Relaxed structures from a DFT study of the reaction Cl* + H* → HCl (ligand's removal by adsorbed hydrogen; following HCl → Cl* + H*) on bare Al(111)

They can include metastable forms and reference structures, such as a clean host or a free molecule. Learned potentials proposed many of the starting structures, and made any amorphous part.

A slab (Al64ClH), relaxed in r2SCAN+rVV10 with the first 32 atoms held:
66
Lattice="11.281 0 0 -5.6405 9.7696 0 0 0 22.5" pbc="T T F"
Al 0 1.628 6
Al 2.82 1.628 6
Al 5.641 1.628 6
Al 8.461 1.628 6
Al -1.41 4.071 6
Al 1.41 4.071 6
Al 4.23 4.071 6
Al 7.051 4.071 6
Al -2.82 6.513 6
Al 0 6.513 6
Al 2.82 6.513 6
Al 5.641 6.513 6
Al -4.23 8.956 6
Al -1.41 8.956 6
Al 1.41 8.956 6
Al 4.23 8.956 6
Al 1.41 0.814 8.303
Al 4.23 0.814 8.303
Al 7.051 0.814 8.303
Al 9.871 0.814 8.303
Al 0 3.257 8.303
Al 2.82 3.257 8.303
Al 5.64 3.257 8.303
Al 8.461 3.257 8.303
Al -1.41 5.699 8.303
Al 1.41 5.699 8.303
Al 4.23 5.699 8.303
Al 7.051 5.699 8.303
Al -2.82 8.141 8.303
Al 0 8.141 8.303
Al 2.82 8.141 8.303
Al 5.641 8.141 8.303
Al 0.002 0.027 10.602
Al 5.637 0.002 10.583
Al -1.387 2.432 10.6
Al 1.393 2.433 10.642
Al 7.046 2.448 10.583
Al 4.22 2.452 10.605
Al -0.004 4.891 10.558
Al 2.823 4.872 10.607
Al 5.645 4.889 10.572
Al 8.457 4.88 10.578
Al -1.405 7.33 10.577
Al 1.41 7.325 10.582
Al 4.233 7.321 10.584
Al 7.044 7.326 10.577
Al -2.815 9.762 10.555
Al 2.817 9.768 10.569
Al 2.841 1.563 12.865
Al 5.642 1.633 12.891
Al 8.454 1.628 12.871
Al -1.422 4.086 12.867
Al 1.365 4.118 12.871
Al 4.284 4.105 12.9
Al 7.057 4.08 12.897
Al -2.818 6.513 12.889
Al -0.009 6.534 12.892
Al 2.818 6.515 12.891
Al 5.649 6.518 12.902
Al -4.219 8.931 12.861
Al -1.4 8.941 12.895
Al 4.224 8.947 12.869
Al 1.406 8.957 12.896
Al 0.005 1.628 13.209
H 2.837 3.268 13.763
Cl 0.098 1.623 15.403

A slab (Al64ClH), relaxed in r2SCAN+rVV10 with the first 32 atoms held:
66
Lattice="11.281 0 0 -5.6405 9.7696 0 0 0 22.5" pbc="T T F"
Al 0 1.628 6
Al 2.82 1.628 6
Al 5.641 1.628 6
Al 8.461 1.628 6
Al -1.41 4.071 6
Al 1.41 4.071 6
Al 4.23 4.071 6
Al 7.051 4.071 6
Al -2.82 6.513 6
Al 0 6.513 6
Al 2.82 6.513 6
Al 5.641 6.513 6
Al -4.23 8.956 6
Al -1.41 8.956 6
Al 1.41 8.956 6
Al 4.23 8.956 6
Al 1.41 0.814 8.303
Al 4.23 0.814 8.303
Al 7.051 0.814 8.303
Al 9.871 0.814 8.303
Al 0 3.257 8.303
Al 2.82 3.257 8.303
Al 5.64 3.257 8.303
Al 8.461 3.257 8.303
Al -1.41 5.699 8.303
Al 1.41 5.699 8.303
Al 4.23 5.699 8.303
Al 7.051 5.699 8.303
Al -2.82 8.141 8.303
Al 0 8.141 8.303
Al 2.82 8.141 8.303
Al 5.641 8.141 8.303
Al 0.007 0.001 10.584
Al 5.633 0.001 10.583
Al 8.46 0.004 10.569
Al -1.408 2.444 10.583
Al 1.423 2.447 10.606
Al 4.217 2.447 10.606
Al 7.048 2.444 10.583
Al -0.008 4.885 10.556
Al 2.82 4.904 10.642
Al 5.649 4.885 10.556
Al 8.46 4.879 10.578
Al -4.232 7.333 10.578
Al -1.408 7.332 10.577
Al 1.431 7.312 10.601
Al 4.209 7.312 10.601
Al -2.821 9.764 10.572
Al 0 1.627 12.892
Al 2.82 1.565 12.9
Al 5.64 1.625 12.892
Al 8.461 1.632 12.896
Al -1.43 4.069 12.893
Al 1.344 4.085 12.868
Al 4.298 4.085 12.866
Al 7.07 4.069 12.895
Al -2.82 6.511 12.889
Al -0.021 6.515 12.865
Al 5.665 6.516 12.863
Al -4.229 8.945 12.901
Al -1.414 8.945 12.898
Al 1.408 8.962 12.87
Al 4.233 8.963 12.87
Al 2.823 6.507 13.208
H 2.822 3.234 13.761
Cl 2.853 6.389 15.402

A slab (Al64ClH), relaxed in r2SCAN+rVV10 with the first 32 atoms held:
66
Lattice="11.281 0 0 -5.6405 9.7696 0 0 0 22.5" pbc="T T F"
Al 0 1.628 6
Al 2.82 1.628 6
Al 5.641 1.628 6
Al 8.461 1.628 6
Al -1.41 4.071 6
Al 1.41 4.071 6
Al 4.23 4.071 6
Al 7.051 4.071 6
Al -2.82 6.513 6
Al 0 6.513 6
Al 2.82 6.513 6
Al 5.641 6.513 6
Al -4.23 8.956 6
Al -1.41 8.956 6
Al 1.41 8.956 6
Al 4.23 8.956 6
Al 1.41 0.814 8.303
Al 4.23 0.814 8.303
Al 7.051 0.814 8.303
Al 9.871 0.814 8.303
Al 0 3.257 8.303
Al 2.82 3.257 8.303
Al 5.64 3.257 8.303
Al 8.461 3.257 8.303
Al -1.41 5.699 8.303
Al 1.41 5.699 8.303
Al 4.23 5.699 8.303
Al 7.051 5.699 8.303
Al -2.82 8.141 8.303
Al 0 8.141 8.303
Al 2.82 8.141 8.303
Al 5.641 8.141 8.303
Al 0.007 0.001 10.583
Al 5.634 0.001 10.584
Al 8.461 0.002 10.571
Al -1.408 2.444 10.583
Al 1.424 2.446 10.606
Al 4.217 2.446 10.606
Al 7.048 2.444 10.583
Al -0.008 4.884 10.555
Al 2.821 4.905 10.645
Al 5.65 4.885 10.556
Al 8.461 4.879 10.579
Al -4.232 7.332 10.578
Al -1.408 7.332 10.577
Al 1.431 7.313 10.599
Al 4.21 7.313 10.599
Al -2.82 9.765 10.571
Al -0.001 1.625 12.891
Al 2.821 1.564 12.899
Al 5.642 1.624 12.892
Al 8.461 1.635 12.894
Al -1.428 4.071 12.896
Al 1.343 4.083 12.865
Al 4.299 4.083 12.867
Al 7.069 4.071 12.895
Al -2.82 6.513 12.891
Al -0.021 6.516 12.86
Al 5.662 6.517 12.864
Al -4.228 8.946 12.898
Al -1.412 8.945 12.898
Al 1.411 8.962 12.874
Al 4.232 8.962 12.874
Al 2.821 6.507 13.208
H 2.821 3.234 13.76
Cl 2.807 6.333 15.399

A slab (Al64ClH), relaxed in r2SCAN+rVV10 with the first 32 atoms held:
66
Lattice="11.281 0 0 -5.6405 9.7696 0 0 0 22.5" pbc="T T F"
Al 0 1.628 6
Al 2.82 1.628 6
Al 5.64 1.628 6
Al 8.461 1.628 6
Al -1.41 4.071 6
Al 1.41 4.071 6
Al 4.23 4.071 6
Al 7.051 4.071 6
Al -2.82 6.513 6
Al 0 6.513 6
Al 2.82 6.513 6
Al 5.64 6.513 6
Al -4.23 8.956 6
Al -1.41 8.956 6
Al 1.41 8.956 6
Al 4.23 8.956 6
Al 1.41 0.814 8.303
Al 4.23 0.814 8.303
Al 7.051 0.814 8.303
Al 9.871 0.814 8.303
Al 0 3.257 8.303
Al 2.82 3.257 8.303
Al 5.64 3.257 8.303
Al 8.461 3.257 8.303
Al -1.41 5.699 8.303
Al 1.41 5.699 8.303
Al 4.23 5.699 8.303
Al 7.051 5.699 8.303
Al -2.82 8.141 8.303
Al 0 8.141 8.303
Al 2.82 8.141 8.303
Al 5.64 8.141 8.303
Al 0.005 0.002 10.605
Al 2.81 0.027 10.626
Al 8.464 0.002 10.579
Al 1.428 2.42 10.626
Al 4.2 2.425 10.599
Al 7.045 2.443 10.574
Al 9.858 2.452 10.564
Al -2.82 4.885 10.578
Al -0.006 4.881 10.583
Al 2.819 4.887 10.568
Al 5.638 4.88 10.574
Al -1.417 7.324 10.583
Al 1.409 7.326 10.579
Al 4.234 7.328 10.58
Al 7.053 7.31 10.565
Al 0.002 9.768 10.568
Al 5.681 1.626 12.858
Al 8.452 1.631 12.897
Al -0.072 1.675 12.873
Al -1.423 4.088 12.894
Al 1.411 4.074 12.864
Al 4.248 4.105 12.851
Al 7.059 4.074 12.892
Al -2.811 6.492 12.897
Al 0.001 6.513 12.897
Al 2.823 6.517 12.898
Al 5.639 6.502 12.9
Al -4.224 8.87 12.872
Al -1.407 8.955 12.868
Al 1.417 8.953 12.896
Al 4.224 8.95 12.884
Al 2.902 1.676 13.288
H 1.252 0.722 13.678
Cl 3.079 1.756 15.471

A slab (Al64ClH), relaxed in r2SCAN+rVV10 with the first 32 atoms held:
66
Lattice="11.281 0 0 -5.6405 9.7696 0 0 0 22.5" pbc="T T F"
Al 0 1.628 6
Al 2.82 1.628 6
Al 5.641 1.628 6
Al 8.461 1.628 6
Al -1.41 4.071 6
Al 1.41 4.071 6
Al 4.23 4.071 6
Al 7.051 4.071 6
Al -2.82 6.513 6
Al 0 6.513 6
Al 2.82 6.513 6
Al 5.641 6.513 6
Al -4.23 8.956 6
Al -1.41 8.956 6
Al 1.41 8.956 6
Al 4.23 8.956 6
Al 1.41 0.814 8.303
Al 4.23 0.814 8.303
Al 7.051 0.814 8.303
Al 9.871 0.814 8.303
Al 0 3.257 8.303
Al 2.82 3.257 8.303
Al 5.64 3.257 8.303
Al 8.461 3.257 8.303
Al -1.41 5.699 8.303
Al 1.41 5.699 8.303
Al 4.23 5.699 8.303
Al 7.051 5.699 8.303
Al -2.82 8.141 8.303
Al 0 8.141 8.303
Al 2.82 8.141 8.303
Al 5.641 8.141 8.303
Al 0.008 0.001 10.583
Al 5.633 0.001 10.584
Al 8.461 0.003 10.567
Al -1.407 2.444 10.582
Al 1.424 2.447 10.607
Al 4.217 2.447 10.607
Al 7.048 2.444 10.582
Al -0.008 4.885 10.555
Al 2.82 4.903 10.641
Al 5.648 4.885 10.559
Al 8.46 4.879 10.578
Al -4.233 7.332 10.579
Al -1.409 7.333 10.578
Al 1.433 7.312 10.599
Al 4.21 7.312 10.601
Al -2.82 9.764 10.574
Al 0.001 1.627 12.891
Al 2.822 1.563 12.901
Al 5.641 1.625 12.891
Al 8.461 1.636 12.891
Al -1.429 4.068 12.893
Al 1.346 4.084 12.868
Al 4.297 4.086 12.872
Al 7.069 4.069 12.893
Al -2.82 6.511 12.89
Al -0.022 6.514 12.86
Al 5.662 6.516 12.869
Al -4.228 8.944 12.901
Al -1.409 8.941 12.904
Al 1.411 8.964 12.867
Al 4.235 8.965 12.869
Al 2.82 6.509 13.206
H 2.823 3.23 13.767
Cl 2.751 6.405 15.4
